Computed values

Si(100)-(2×1), with one H on each dimer atom, then modified (H replaced by I: 6.8 per nm²), recoil ejection of I from the surface, kick along the outward normal to the I atom, which has 1 I-Si bond to the surface and is outermost, 1.18 nm² cell at 0 K | DFT (r2SCAN) | I–Si bond length to the surface before the recoil 2.46 angstrom | initial Bader charge of the I recoil atom -0.48 e